Simulation summary

Ta (space group Im-3m), S on Ta's site by RPBE (remark: the same calculation in PBEsol missed its lab check) => minimum principal component of the elastic dipole tensor (positive = expansive) -1.1 eV, intermediate eigenvalue of the elastic dipole tensor (positive for lattice expansion) -1.1 eV, largest principal value of the elastic dipole tensor (positive for lattice expansion) 0.6 eV
silicon-I, (Bi(Si)–Te(Si)) defect complex, N↑ − N↓ equivalent to 0 μB at q = +3 and 1 μB at q = +2 by HISS + one-dimensional multiphonon theory with HSE06 coupling (remark: one charge is never the lowest (negative U); the pair isn't bound at some charges; such values missed their lab check badly, and real capture can be far faster) => hole-capture cross section of the +2 charge state at 300 K, direct multiphonon process 8.9e-18 cm²
amorphous Ga-Zn oxide (Ga:Zn = 5:1), Ga atom (bonded to 4 O; 3.66 Å from the defect) at interstitial H (charge -1; as a hydroxyl; nearest metals Ga at 2.3 Å, Ga at 2.5 Å, Ga at 2.6 Å, Zn at 2.7 Å and Ga at 2.9 Å) by LAK on r²SCAN geometries (remark: such values missed their lab check; a learned potential made the glass; metals trap two of the electrons) => ⁷¹Ga quadrupolar coupling constant C_Q -6.0 MHz
Sr/Ge co-substituted wurtzite AlN with cation-site fractions of 25% Sr and 25% Ge, zero stress, one Al24Sr12Ge12N48 special quasirandom structure (SQS) by DFT-PBEsol => clamped static relative permittivity perpendicular to the c axis 11.70, ε_33^S (static) 13.67
second intermediate in the aqueous cleavage of the Si-Si bond of SiH(OH)2-SiH3 (a cluster model of silicon) by F⁻ with NH4⁺, 3 further explicit waters, etchant at 1 mol/L, its parts already together, associative path; at this point: with the bond broken and a new group on the center by B3LYP-D4/C-PCM => Si-Si bond distance (bond to the leaving group) 4.204 Å, new Si–F bond length 1.622 Å, ∠(new bond, bond to LG) 148 deg
La2Hf2O7 (amorphous), reaction La-O + HF → La-F + H-O of one molecule with one La-O bond, for one 2.4 Å bond chosen as representative, with 7 O around the La under attack and 1 Hf plus 2 La around the leaving O, at 100° and 106° to the bond by r²SCAN+rVV10 (remark: a learned potential made the glass; the molecule falls apart with no barrier; the attacked bond doesn't fully break) => calculated zone-centre energy gap of the cell at the product geometry 3.98 eV
atomic oxygen adsorbed on the scandium-terminated (010) surface of ScSi, axes c < a < b, the most weakly bound atom of an adsorbed layer of 10.3 O atoms/nm² (6 per cell), with the others left on the surface, most stable site by rev-vdW-DF2 (remark: metastable, as a structure with a displaced host atom lies lower) => O z-coordinate relative to the top atoms of the clean slab (positive towards vacuum) 1.81 Å, closest oxygen–scandium contact distance 1.90 Å, r(O···O) to the closest other O in the layer 3.26 Å, QTAIM charge of O -1.17 e
diffusion of the interstitial H along the Σ7 (321)[-111] symmetric tilt grain boundary in CsCl-type RuAl by RPBE (remark: not checked against measurements) => segregation energy relative to the same defect in bulk RuAl (negative = favourable) -0.40 eV